Simulation summary

[HSE03] tetragonal AuAl₈ in I4/mmm, (001) surface, film 6.0 angstroms in thickness: work function Φ = 4.59 eV
[DFT (PBEsol)] Ca3Rh8In in Cm, neutral Ca vacancy (next to 3 Ca, 1 In and 12 Rh), 36-atom cell: average DOS within approximately ±0.4 eV of the Fermi level = 1.084 states/eV per atom